First-principles data

1. tin-doped Hf0.5Zr0.5O2 in the polar Pca2_1 phase, Sn on 6.25% of cation sites, no applied stress, one SQS realization with cell contents Hf15Zr15Sn2O64: r2SCAN+rVV10 (remark: not checked against measurements) mean electronic dielectric constant 4.88
2. amorphous SiO2 surface bearing 4.1 OH groups per nm², reaction O-H* + SiMe(NMe2)3 → O-SiMe(NMe2)2* + HNMe2 (SiMe(NMe2)3 = tris(dimethylamino)(methyl)silane), surface cell area 1.45 nm², p = 10 Pa: transition-state theory on r2SCAN+rVV10 (remark: this method missed its lab check on sticking probabilities; one patch of a glass that a learned potential made; the slab has a lower form) k_B T² d ln k/dT for the reaction from the adsorbed state at 250 °C 0.89 eV, log10 A (s⁻¹), reaction from the adsorbed state, 250 °C 12.1, decadic logarithm of the rate coefficient in s⁻¹ for reaction out of the adsorbed state at 250 °C 3.6, log10 of the backward rate constant (s⁻¹) at 250 °C -1.1, log10 of the probability of reaction per gas-surface collision at 250 °C -5.5
3. AlTiN2 (I4_1/amd, No. 141), N-site Si (SiN), atomically ordered alloy: RPBE on r2SCAN geometries (remark: not checked against measurements) defect formation energy of dissolved Si, chemical potentials set by bulk Si and N2 7.35 eV
4. anion dissociation (AsFCl⁻ → AsF + Cl⁻, gas phase): ωB97M-V//ωB97X-D3(BJ) (remark: not checked against measurements) E_diss at 0 K 1.21 eV
5. Si vacancy near the interface of SiO2 on 4H-SiC(11-20), 2.3 Å from interface 1, 4H-SiC side: HISS (remark: one site in one model; the defect moves or rebonds away from this site; the same calculation in HSE06 missed its lab check) thermodynamic transition level ε(+2/+1) relative to the 4H-SiC valence band maximum 1.26 eV, thermodynamic transition level ε(-1/-2) relative to the 4H-SiC valence band maximum 3.02 eV
6. SiBr3CH3(a) → SiBr3(a) + CH3(a) at the Si-terminated TaSi2(10-12) surface: RPBE//rev-vdW-DF2 (remark: only an estimate, as no saddle converged; further bonds break past the saddle) transition-state energy referenced to the vapour-phase reactant 2.38 eV
7. gaseous AlO2, name: aluminium dioxide: binary-encounter-Bethe (BEB) theory on Hartree-Fock orbitals with an ωB97M-V threshold (remark: not checked against measurements) electron-impact ionization rate constant (Maxwellian EEDF, T_e = 2 eV) 1.1e-16 m³/s, electron-impact ionization rate constant (Maxwellian EEDF, T_e = 3 eV) 9.5e-16 m³/s, electron-impact ionization rate constant (Maxwellian EEDF, T_e = 5 eV) 6.6e-15 m³/s, electron-impact ionization rate constant (Maxwellian EEDF, T_e = 10 eV) 3.6e-14 m³/s
8. Ti(NH3)Br3* → Ti(NH3)Br2* + Br* on N/Ti-terminated TiN(100): optB88-vdW//rev-vdW-DF2 (remark: the same calculation in rev-vdW-DF2 missed its lab check) E_a from the adsorbed reactant 0.77 eV
9. melt-quenched amorphous InGaZnO4 (quench rate 3 K/ps), Ga atom (bonded to 5 O; 3.88 Å from the defect) at an O vacancy (charge +2; the missing O was bonded to 1 In, 1 Ga and 2 Zn; nearest metals Zn at 2.2 Å, In at 2.5 Å, Ga at 2.7 Å, Zn at 3.0 Å and In at 3.5 Å): HSE06 on r2SCAN geometries (remark: such values missed their lab check; a learned potential made the glass; includes a lasting rearrangement of the glass) ⁷¹Ga quadrupolar coupling constant C_Q 17.9 MHz
10. an O vacancy near the interface of amorphous HfO2 on amorphous InGa3Zn2O8, 0.9 Å into the amorphous HfO2 from interface 2, at a site bonded to 2 Hf + 1 Zn: hybrid DFT (HSE06) (remark: one site in one model) M_tot (spin) for charge state 0 0.00 Bohr magnetons, minimum Zn-Hf distance across the vacancy (q = 0) 2.94 Å
11. cubic calcium difluoride, F-site O (OF): r2SCAN with HSE06 band edges (remark: this method missed its lab check on levels) ZPL (e⁻ capture at q = 0) 5.28 eV, relaxation energy for electron capture in charge state 0 1.96 eV, average vibrational quantum for electron capture by a centre of charge 0 43 meV, lower bound to the Huang-Rhys S factor for electron capture at a centre in charge state 0 46.0, classical electron capture barrier for charge state 0 1.41 eV, PL FWHM (300 K, electron capture, initial charge 0) 0.83 eV
12. decomposition of adsorbed SiCl3 to adsorbed SiCl2 and adsorbed Cl on the silicon-terminated (10-11) face of hexagonal MoSi2: optB88-vdW//rev-vdW-DF2 (remark: not checked against measurements) reaction energy at infinite separation of the adsorbed species -0.79 eV
13. the gas-phase oxidative addition Ir(acac)(cod) + SiH4 → IrH(SiH3)(acac)(cod), acac: acetylacetonate, cod: 1,5-cyclooctadiene: ωB97M-V//ωB97X-D3(BJ) (remark: this method missed its lab check on transition metals' reaction enthalpies) 298 K reaction enthalpy -40.6 kJ/mol, free enthalpy of reaction Δ_rG at 100 °C and 1 bar 12.0 kJ/mol, free enthalpy of reaction Δ_rG at 200 °C and 1 bar 26.6 kJ/mol, free enthalpy of reaction Δ_rG at 300 °C and 1 bar 41.1 kJ/mol, free enthalpy of reaction Δ_rG at 400 °C and 1 bar 55.4 kJ/mol
14. half-monolayer (2×1) phase of O in triply coordinated sites on Mo(110), surface Mo atom (bonded to O and 10 Mo, and to C and Ru of the adsorbate; 1.2 Å below the adsorbate-free surface's top heavy atom; one of 2 alike) beside reacted tricarbonyl(1,3-cyclohexadiene)ruthenium (split into C8H8O2Ru (on Mo and O) and CO (on Mo)), at a coverage of 0.89/nm²: RPBE ΔSCF on r2SCAN+rVV10 geometries (remark: its lab check passed, but had no case like this; other products may be lower) molybdenum 3d5/2 electron binding energy below the Fermi level after calibration against a single experimental peak 227.81 eV, molybdenum 3d5/2 core-electron binding energy shift (ΔCEBE) from the same level in the substrate -0.09 eV
15. F-covered Cu(111) at a coverage of 18.2 F atoms/nm², starting from the clean surface, lateral cell area of 0.66 nm²: r2SCAN+rVV10 (remark: a rebuilt layer, which a real surface needn't reach; from a provisional projection) average ICOHP of the intact Cu–Cu back bonds before surface modification, for a lifted surface Cu that binds 5 added F -0.91 eV, avg. ICOHP, intact back bonds to Cu (modified surface, lifted surface Cu bonded to 5 added F) -0.04 eV
16. bond scission of adsorbed SiHCl that gives SiCl* and H* on iridium (111): optB88-vdW//rev-vdW-DF2 (remark: the same calculation in rev-vdW-DF2 missed its lab check; the saddle is mainly another motion than the bond's breaking) E_a from the adsorbed reactant 0.18 eV
17. bare Mo(110) vs. AlN(0001) with θ(NH2) = 0.75 and θ(NH3) = 0.25 per top Al atom, initial uptake of MoO2Cl2 after the inhibitor butanal (100 Pa; a layer with a one-molecule gap in each cell wherever it stays), at 10 Pa precursor: transition-state theory on optB88-vdW//r2SCAN+rVV10 (no better than guessing on published processes) (remark: r2SCAN+rVV10 missed its lab check on sticking probabilities; first steps on ideal surfaces, not a film's selectivity; the limits are for a further step that takes 1 s or no time; this approach missed its lab check on selectivity; uptake on AlN is rough; uptake on Mo(110) is rough) lower limit of log_10[R_uptake(Mo(110))/R_uptake(AlN)] at 250 °C 3.0, lower limit of log_10[R_uptake(Mo(110))/R_uptake(AlN)] at 400 °C 3.7, lower limit of log_10[R_uptake(Mo(110))/R_uptake(AlN)] at 550 °C 3.6, log10(uptake rate on Mo(110) / uptake rate on AlN) at 250 °C, upper limit 6.0, log10(uptake rate on Mo(110) / uptake rate on AlN) at 400 °C, upper limit 5.9, log10(uptake rate on Mo(110) / uptake rate on AlN) at 550 °C, upper limit 5.4
18. zinc-blende GaP (F-43m), interstitial H, charge 0, spin 1/2, about C3v symmetry, nucleus: P with 4 Ga at 2.36 to 2.37 Å, 2.37 Å from the atom with the most spin, mean of 3 alike: r2SCAN on HSE06 geometries (remark: this charge is never the stable one) spin density integrated over the atom's Voronoi cell 0.042 electrons
19. aluminium nitride (AlN) (P6_3mc, No. 186), ordered substitutional alloy with Y occupying 1/6 of the Al sites, WZ structure, P31m Al5YN6 cell, charge state q = 0: RPBE average lattice constant a (per host unit cell) 3.270 Å, average lattice constant ⟨c⟩ in terms of the host cell 5.130 Å
20. gaseous GeCl(OH)2, name: chlorodihydroxogermanium: binary-encounter-Bethe (BEB) theory on Hartree-Fock orbitals with an ωB97M-V threshold (remark: not checked against measurements) maximum total EI cross section 9.19 Å², electron energy at the peak of the ionisation cross section 80 eV
21. gas-phase dissociative electron attachment e⁻ + HfCpMe2 → HfCpMe⁻ + CH3: PBE0-D3(BJ)//ωB97X-D3(BJ) (remark: not checked against measurements) thermochemical threshold at 0 K 2.71 eV
22. surface-hydroxylated m-HfO2(-111) (2.3 OH_t and 2.3 OH_br per nm²), surface O atom (bonded to 2 Hf, and to Hf of the adsorbate; 0.7 Å below the adsorbate-free surface's top heavy atom) beside the adsorbed product of the step O-H* + O-Hf(NMe2)3* → (O)2Hf(NMe2)2* + HNMe2 (earlier: Hf(NMe2)4 binds at O-H and loses NMe2 as HNMe2), at a coverage of 0.76/nm²: r2SCAN+rVV10 (remark: the product may have lower forms) shortest O–Hf bond length 2.03 Å, d_max(O–Hf) 2.15 Å, distance from surface O to the bonded Hf atom of the adsorbate 2.05 Å
23. aqueous [Ru(C2H3O2)(H2O)5]⁺, octahedral, singlet, ligand bound by 1 carboxyl O; ligand, in any protonation state: acetate: B3LYP-D4/C-PCM with no outer waters r(O–H) for the most positive H 0.972 Å, ZPVE 467.5 kJ/mol, ligancy of Ru 6
24. three-coordinated Si bonded to one Ge, one O and one Si near the interface of HfO2/SiO2 on Si0.75Ge0.25(001) biaxially strained to Si, 0.6 Å into the Si0.75Ge0.25 from interface 1, the upper (001) face of Si0.75Ge0.25 against SiO2, total charge 0, reaction: Si• + H2S → Si-SH + H: r2SCAN+rVV10 (remark: one path at one site in one model; the released atom ends up bonded, not free; not checked against measurements) energy of reaction (final minus initial state) 0.00 eV